{"compound": "W at the Σ11 (113)[11̄0] symmetric tilt grain boundary in fcc Ir", "system": "with 1.17 solute atoms per square nanometre", "method": "RPBE", "remark": "the same calculation in r2SCAN missed its lab check", "ΔE_seg of the lowest-energy segregation site vs. the most stable bulk Ir site (negative = favourable) [eV]": -0.05}